First-principles data

Q: What does B3LYP-D4/C-PCM give for the aqueous cleavage of the Si-O bond of Si(OCH3)2(CH=CH2)-OCH3 by acid hydrolysis with H3O⁺ (microsolvated by 3 extra waters, 1 mol/L etchant, associative route) (remark: this method missed its lab check; probably too high, as the hydronium must stay beside the bond)?
A: The Gibbs energy rise at 25 °C (between the two points that set ωB97M-V's barrier) is 81.1 kJ/mol.